Computed values

Hf2Sn2Te5S3 (P1); HSE06+D3(BJ) (remark: doubtful: it includes the strain energy of another functional's geometry); energy of mixing from HfSnS4 and HfSnTe4 in the C2/m structure 14.03 meV/atom
ordered HfSnTe1.5S2.5 (P1); r2SCAN+D3(BJ); energy of mixing from HfSnS4 and HfSnTe4 in the C2/m structure 8.041 meV/atom
HfSnTe3S (P-1); HSE12s (remark: doubtful: it includes the strain energy of another functional's geometry); energy of mixing from HfSnS4 and HfSnTe4 in the C2/m structure 7.237 meV/atom